Calculated properties

Formula, Symmetry, System, Theory, Remark, Result
CsHS (cesium bisulfide), "P21/m, No. 11", at the lattice parameters of CsHSe, PBEsol+D4, -, hole effective mass m_h* harmonically averaged over directions 1.113 m_e
PbMg7S6Se2, "P3m1, No. 156", -, DFT-PBEsol, doubtful, hole effective mass m_h* harmonically averaged over directions 3.898 m_e
MgZnSe2, "P3m1, No. 156", uniaxial [0001] strain of +1.5%, vdW-DF-C09, -, hole effective mass m_h* harmonically averaged over directions 0.399 m_e
BaCaZnSe3, "P1, No. 1", "P1 ordered phase, 67% dissimilar pairs", DFT-r2SCAN, -, hole effective mass m_h* harmonically averaged over directions 0.541 m_e; configurational energy (Cmcm ordering taken as zero) 98.19 meV per atom
Hg3Zn2S5, "Cm, No. 8", -, EV93, -, hole effective mass m_h* harmonically averaged over directions 0.302 m_e
ZnNbVO6, Cm, +2% uniaxial strain along [100], DFT-r2SCAN, -, hole effective mass m_h* harmonically averaged over directions 1.673 m_e; strain energy E_s 1.779 meV per atom; uniaxial stress (tension positive) 2.644 GPa
MgS (magnesium monosulfide), "P63mc, No. 186", -, GLLB-SC, -, hole effective mass m_h* harmonically averaged over directions 0.926 m_e
LaFCl2, "R3m, No. 160", -, SCAN+rVV10, -, hole effective mass m_h* harmonically averaged over directions 1.123 m_e
HP1-silicon(IV) sulfide, -, "ε = -3.6% along [001], all other strain components zero", vdW-DF-C09, -, hole effective mass m_h* harmonically averaged over directions 1.116 m_e; strain energy E_s 8.278 meV per atom; uniaxial stress (tension positive) -3.455 GPa
YCuGeS3, "P21/m, No. 11", -, SG4, -, hole effective mass m_h* harmonically averaged over directions 0.971 m_e
layered perovskite strontium pyroniobate, "Cmc21, No. 36", "ε = -3% along [100], all other strain components zero", DFT-r2SCAN, -, hole effective mass m_h* harmonically averaged over directions 2.035 m_e; strain energy E_s 12.93 meV per atom; uniaxial stress (tension positive) -9.588 GPa
ZnCu2SiTe3S, Pc, -, TASK, -, hole effective mass m_h* harmonically averaged over directions 0.470 m_e; optical transition energy (median) 5.163 eV